First-principles data

Within r2SCAN, Heusler MnCo$_2$Si is found to have a density of states within about 0.4 eV of the Fermi level of 0.303 states/eV per atom, a spin polarisation near the Fermi level of 85.84 % and a largest spin moment on one atom of 3.153 μB. Experimentally, it has an ordered moment of 3.57 μB (Heusler, for Mn).
Within r2SCAN, the (1 1 0) facet of Fe$_4$Pt$_5$ in I4/mmm (film thickness 22.7 Å) is found to have a density of states within about 0.2 eV of the Fermi level of 0.765 states/eV per atom, a spin polarisation near the Fermi level of -52.60 % and a largest spin moment on one atom of 3.451 μB.
An Y atom occupying a Sr lattice site (YSr) (9-fold site) in Sr$_5$Ag$_2$Zn in Fmmm (1 of 20 replaced) was studied in HSE06, where its substitution energy equals 0.49 eV.
Within PBEsol, Ti$_2$HfMoC$_4$ in C2/m is found to have a volume of 10.5 Å³/atom.
A neutral Co-on-Sn antisite (CoSn) in La$_5$CoSn in P4/mmm (supercell size: 28 atoms, reference: pure elements) was studied in HSE06 (remark: doubtful: it includes the strain energy of another functional's geometry), where its formation energy equals 4.00 eV.
Within r2SCAN+D3(BJ), a sheet of In3GaSe4 in Pm (1 layer) is found to have a cleavage energy of 0.26 J/m2.
A neutral Ag monovacancy (VAg) (5-fold site) in Ba$_2$AuAg$_3$Sn$_4$ in P$\bar{4}$m2 (supercell size: 30 atoms) was studied in r2SCAN, where its mean outward shift of the defect site's first shell of neighbours equals -0.115 Å and its largest shift of a host atom equals 0.194 Å.
Within PET-OMat-S (machine-learned potential), the (1 1 0) facet of IrCo$_4$Al$_5$ in P4/mmm (film thickness 8.1 Å) is found to have a surface energy of 2.03 J/m2.
Within r2SCAN, a Ni atom occupying a Cu lattice site (NiCu) (site 3 of 4) in Ag$_2$Cu$_4$Al in R3m (dopant: Ni, 25%) (remark: doubtful) is found to have a net spin moment of the cell of 0.474 μB and a largest spin moment on one atom of 0.489 μB.
Within PET-OMat-S (machine-learned potential), the (100) surface of Mg2Pd5Al in Pbam (13.5 Å film) is found to have a surface energy of 1.36 J/m2.
Within rev-vdW-DF2, Y$_2$HfN$_3$ in I4/mmm (remark: doubtful: it includes the strain energy of another functional's geometry) is found to have a formation energy of -1.97 eV/atom.
The (11$\bar{2}$0) facet of YAu$_2$In in P6$_3$/mmc (film thickness 9.4 Å) was studied in HSE06, where its work function equals 4.07 eV.
Within rVV10, BiSb3Se4Cl4 in Cm is found to have a mean distance from Sb to its 6 nearest neighbours of 2.900 Å and a mean distance from Bi to its 6 nearest neighbours of 2.898 Å.
D019 Ti3In in P63/mmc was studied in r2SCAN, where its density of states within about 0.4 eV of the Fermi level equals 1.127 states/eV per atom.
A neutral Te-on-S antisite defect (Te_S) (site 3 of 3) in Mo₃ReS₆Te₂ in Pmm2 (24-atom simulation cell) was studied in HSEsol, where its density of states within about 0.4 eV of the Fermi level equals 0.168 states/eV per atom.
Within HSE06, Sn$_3$Ge$_2$Si in Cm is found to have a calculated smallest direct gap of 0.395 eV.
In$_4$Ga$_3$P$_2$As$_5$ in R3m was studied in r2SCAN, where its lattice constant a equals 4.140 Å and its lattice constant c equals 71.48 Å.
Within PBEsol, a (110) film of MgCu5 (about 10 Å thick ({311} on the underlying cubic axes), with Au for the outermost Cu) is found to have a mean distance to the nearest neighbour of 2.502 Å, a height between the outermost atoms of 9.485 Å and a distance from a replaced site to the nearest atom of the rest of the film of 2.542 Å.
Within PET-OMat-S+D3(BJ) (machine-learned potential), CaBe2N2 in I4/mcm is found to have a formation energy of -1.23 eV/atom.
Within r2SCAN+rVV10, PtSSe in P3m1 is found to have a lattice constant a of 3.638 Å and a lattice constant c of 15.78 Å.
The (0 1 0) facet of TiMo$_3$ in Immm (film thickness 8.8 Å) was studied in BEEF-vdW, where its density of states within about 0.2 eV of the Fermi level equals 1.041 states/eV per atom.
Within vdW-DF-cx, FePt$_4$Pd$_4$ in I4/mmm (remark: doubtful: it includes the strain energy of another functional's geometry) is found to have a formation energy of -0.10 eV/atom.
The (1 1 0) facet of CrMn$_2$Ni in Fm$\bar{3}$m (film thickness 8.0 Å) was studied in PBEsol (remark: doubtful), where its density of states within about 0.2 eV of the Fermi level equals 0.863 states/eV per atom, its spin polarisation near the Fermi level equals -8.85 % and its largest spin moment on one atom equals 3.234 μB.
A Sr atom occupying a Ti lattice site (SrTi) in trititanium aluminide in P6$_3$/mmc (1 of 18 replaced) was studied in PBEsol, where its substitution energy equals 3.32 eV.
A neutral Nb-on-Al antisite (next to 8 Al and 4 Mo) in TiNbMo2Al12 in I4/mmm (32-atom cell, from the pure elements) was studied in PET-OMat-S (machine-learned potential), where its formation energy equals 0.43 eV.
Within r2SCAN, a neutral Se monovacancy (VSe) in Ba$_2$Cu$_2$SSe$_2$ in C2/m (supercell size: 28 atoms, reference: pure elements) is found to have a formation energy of 3.76 eV.
The (0 1 0) facet of rubidium bisulfide in P2$_1$/m (film thickness 10.1 Å) was studied in r2SCAN, where its surface energy equals 0.22 J/m2.
Within HSE06, Ca$_4$Mg$_3$H$_{14}$ in P31m is found to have a calculated widest gap near the Fermi level of 4.211 eV and a calculated gap between filled and empty levels of 4.211 eV.
Within r2SCAN, a Pt atom occupying a Ti lattice site (PtTi) in C54-titanium disilicide (1 of 12 replaced) is found to have a density of states within about 0.4 eV of the Fermi level of 0.324 states/eV per atom.
A neutral In monovacancy (VIn) in InAl$_3$P$_3$As in Cm (supercell size: 48 atoms) was studied in r2SCAN, where its net spin moment of the cell equals 3 μB and its largest spin moment on one atom equals 0.430 μB.
A neutral Te monovacancy (VTe) (site 7 of 7) in Cd$_8$SeTe$_7$ in R3m (supercell size: 48 atoms, reference: pure elements) was studied in r2SCAN, where its formation energy equals 2.86 eV.
Within OFR2, Ba$_6$TiO$_8$ in Fm$\bar{3}$m (remark: doubtful: it includes the strain energy of another functional's geometry) is found to have a formation energy of -2.77 eV/atom.